crystal  space group  theory  alloy formation enthalpy from the I-42m parent compounds Cu2CdSnTe4 and Cu2CdSnS4 [meV/atom]
Cu2CdSnTeS3  Cm  PET-OMAD-S (machine-learned potential)  19.44